Calculations on Ni2Po2Br [R-3m] with r²SCAN, from the Fermi surface yield a mean intraband plasma frequency of 3.51 eV.